{"formula": "free-standing (001) slab of monoclinic (P21/c) Hf₀.₅Zr₀.₅O₂ with 6 cation layers", "case": "layered Hf/Zr ordering, 2 adsorbed HF per face, 27 Å² surface cell", "xc": "r2SCAN+rVV10", "remark": "not checked against measurements", "surface excess stress parallel to the cell edge of length 5.11 Å (positive values indicate tension) [N/m]": -0.93, "surface stress in the in-plane direction orthogonal to the 5.11 Å edge of the surface cell (positive values tensile) [N/m]": -0.98, "magnitude of the surface shear stress along the 5.11 Å cell edge [N/m]": 1.22}